a shorted capacitor of tetragonal (P4mm) PbZr0.5Ti0.5O3 (001) between Ni(001) electrodes, 16 cation planes thick, ending in (Zr,Ti)O2 below and PbO above, ordered alloy, fcc Ni strained to fit the film, single domain, polarized toward the top interface, planes counted from the interface that the polarization points away from by r2SCAN+rVV10 (remark: not checked against measurements) -> N(E_F) in cation plane 13 0.00054 per eV per cation, N(E_F) in cation plane 14 0.0036 per eV per cation, N(E_F) in cation plane 15 0.016 per eV per cation, N(E_F) in cation plane 16 0.12 per eV per cation
short-circuited capacitor of tetragonal P4mm PbTiO3 (001) between a SrO-terminated SrRuO3(001) bottom electrode and an Ag(001) top electrode, 17 cation planes thick, ending in TiO2, cubic perovskite SrRuO3 and fcc Ag strained to fit the film, abrupt single-domain model, polarized away from the top interface, reached by spontaneous reversal from the opposite polarity, planes counted from the interface that the polarization points away from by r2SCAN+rVV10 (remark: not checked against measurements; the top electrode is strained by up to 5.0%) -> N(E_F) in cation plane 13 0.054 per eV per cation, N(E_F) in cation plane 14 0.0023 per eV per cation, N(E_F) in cation plane 15 0.29 per eV per cation, N(E_F) in cation plane 16 0.0044 per eV per cation, N(E_F) in cation plane 17 0.26 per eV per cation
a shorted capacitor of tetragonal (P4mm) PbZr0.5Ti0.5O3 (001) between Ni-ended NiAl(001) electrodes, 17 cation planes thick, ending in PbO, ordered alloy, CsCl-type NiAl strained to fit the film, abrupt single-domain model, planes counted from the interface that the polarization points away from by r2SCAN+rVV10 (remark: not checked against measurements) -> N(E_F) in cation plane 13 0.00047 per eV per cation, N(E_F) in cation plane 14 0.00076 per eV per cation, N(E_F) in cation plane 15 0.0096 per eV per cation, N(E_F) in cation plane 16 0.022 per eV per cation, N(E_F) in cation plane 17 0.13 per eV per cation